First-principles data

Crystal; Case; Theory; Remark; Result
gas-phase abstraction reaction of SiH3N(CH3)2 with CH3 to give SiH3N(CH2)(CH3) and CH4; -; transition-state theory with Eckart tunneling on CCSD(T)//ωB97X-D3(BJ); this method's rates of abstraction were about tenfold off measurements; "log10 k at 100 °C (high-pressure limit, k in cm³ molecule⁻¹ s⁻¹) -18.0; log10 k at 200 °C (high-pressure limit, k in cm³ molecule⁻¹ s⁻¹) -17.0; log10 k at 300 °C (high-pressure limit, k in cm³ molecule⁻¹ s⁻¹) -16.3; log10 k at 400 °C (high-pressure limit, k in cm³ molecule⁻¹ s⁻¹) -15.8"
gas-phase dissociation InMe3(thf)⁻ (in loosely held pieces) → InMe3⁻ + THF; thf: tetrahydrofuran; ωB97M-V//ωB97X-D3(BJ); "not checked against measurements; the ion is at best metastable; a dipole-bound anion wouldn't show in this basis"; dissociation energy at 0 K 0.28 eV
(0001)-oriented α-Al2O3 with a hydroxylated surface, 15.3 bridge-bonded OH per nm²; "reaction O-H* + (O)2AlEt* → (O)3Al* + C2H6 (later ligand exchange; following O-H* + AlEt3 → O-AlEt2* + C2H6 and then O-H* + O-AlEt2* → (O)2AlEt* + C2H6; the grafted Al is bonded to one Al, two O and one OH of the surface), surface cell area 1.37 nm²"; transition-state theory on HSE06-D3(BJ)//r2SCAN+rVV10; r2SCAN+rVV10 missed its lab check on barriers; "common logarithm of the reaction rate constant over the barrier (s⁻¹) at T = 100 °C -13.2; common logarithm of the reaction rate constant over the barrier (s⁻¹) at T = 200 °C -7.9; common logarithm of the reaction rate constant over the barrier (s⁻¹) at T = 300 °C -4.4; common logarithm of the reaction rate constant over the barrier (s⁻¹) at T = 400 °C -1.9"
gas-phase dissociative ionization e⁻ + FeCpMe(CO) → FeCp(CO) + CH3⁺ + 2 e⁻; -; B2GP-PLYP-D3(BJ)//ωB97X-D3(BJ); "not checked against measurements; spin-contaminated"; reaction threshold energy from thermochemistry at 0 K 11.99 eV